[optPBE-vdW] Sn4Se3SC4N4F4 (space group Pm, No. 6): energy of mixing ΔE_mix (reference states: SnSCNF and SnSeCNF, both in space group Pnma) = 0.132 meV atom⁻¹
[HSE06 hybrid DFT] Sn2SeSC2N2F2 (space group Pmn2_1, No. 31) (remark: doubtful: it includes the strain energy of another functional's geometry): energy of mixing ΔE_mix (reference states: SnSCNF and SnSeCNF, both in space group Pnma) = -0.015 meV atom⁻¹
[optPBE-vdW] Sn4SeS3C4N4F4 (space group Pm): energy of mixing ΔE_mix (reference states: SnSCNF and SnSeCNF, both in space group Pnma) = 0.154 meV atom⁻¹